## 3C-carborundum (F-43m, No. 216), Fe_C defect, q = 0, Fe displaced into an interstitial–vacancy-like geometry, n_def = 1 × 10²⁰ cm⁻³
r²SCAN + T-matrix and Boltzmann transport results
remark: this method missed its lab check; may not be converged in the phonon mesh
lattice thermal conductivity κL at 200 K: 246 W/m·K
lattice thermal conductivity κL at 400 K: 149 W/m·K
lattice thermal conductivity κL at 600 K: 110 W/m·K